Calculated properties

C6H14O4N4S [#15] | HSE06 | theoretical minimum direct energy gap: 6.43 eV